Q: What does r2SCAN+U, with Pr³⁺ and U = 5 eV give for Pr2Zn2I [P-6m2] (U: 5, valence: 3)?
A: The position of the highest filled 4f level by r2SCAN+U is -5.0 eV and the position of the lowest empty 4f level by r2SCAN+U is 1.1 eV.

Q: What does r2SCAN+U, with Gd³⁺ and U = 5 eV give for Gd3Y5O12 [P1] (U: 5, valence: 3)?
A: The position of the highest filled 4f level by r2SCAN+U is -4.4 eV and the position of the lowest empty 4f level by r2SCAN+U is 7.3 eV.

Q: What does r2SCAN+U, with Tm³⁺ and U = 5 eV give for Tm2TiO5 [Pnma] (U: 5, valence: 3)?
A: The position of the highest filled 4f level by r2SCAN+U is -2.1 eV and the position of the lowest empty 4f level by r2SCAN+U is 4.3 eV.

Task: estimate the r2SCAN+U, with Er³⁺ and U = 5 eV result for Er2NpO6 [P42/mnm] (U: 5, valence: 3) (remark: with that U on Er alone).
Answer: position of the highest filled 4f level by r2SCAN+U -2.8 eV and position of the lowest empty 4f level by r2SCAN+U 5.6 eV

Q: What does r2SCAN+U, with Gd³⁺ and U = 5 eV give for Gd3AlO6 [Cmc21] (U: 5, valence: 3)?
A: The position of the highest filled 4f level by r2SCAN+U is -4.7 eV and the position of the lowest empty 4f level by r2SCAN+U is 6.9 eV.

Q: What does r2SCAN+U, with Gd³⁺ and U = 5 eV give for Gd3GaO6 [Cmc21] (U: 5, valence: 3)?
A: The position of the highest filled 4f level by r2SCAN+U is -4.7 eV and the position of the lowest empty 4f level by r2SCAN+U is 7.0 eV.

Q: What does r2SCAN+U, with Pr³⁺ and U = 5 eV give for monoclinic PrNbO4 (U: 5, valence: 3)?
A: The position of the highest filled 4f level by r2SCAN+U is -0.8 eV and the position of the lowest empty 4f level by r2SCAN+U is 5.0 eV.